Simulation summary

formula; case; method; remark; result
Si0.5Ge0.5(100)-(2×1), with one Cl on each dimer atom; "surface Si atom (bonded to Si and 2 Ge, and to F of the adsorbate; 3.3 Å below the adsorbate-free surface's top heavy atom) beside reacted NF3 (split into FN (on Ge and Si), F (on Si) and F (on Ge)), coverage 0.82 per nm²"; r2SCAN+rVV10; "one random arrangement of the alloy; other products may be lower"; "Si–Si bond length 2.34 angstrom; minimum Si–Ge bond length 2.36 angstrom; longest Si-Ge bond distance 2.40 angstrom; surface–adsorbate Si–F bond length 1.63 angstrom"
bare C54-TiSi2(001); "surface Si atom (bonded to Si and 4 Ti, and to W of the adsorbate; level with the adsorbate-free surface's top heavy atom) beside intact adsorbed W(NtBu)2(NMe2)2, coverage 0.64 per nm²"; r2SCAN+rVV10; "the thin slab distorts; the surface is metastable, as it has a lower form; partly dissociated, with a bond stretched by over 18%; a bond of the surface opens"; "Si–Si bond length 2.51 angstrom; minimum Si–Ti bond length 2.59 angstrom; longest Si-Ti bond distance 2.72 angstrom; surface–adsorbate Si–W bond length 2.55 angstrom"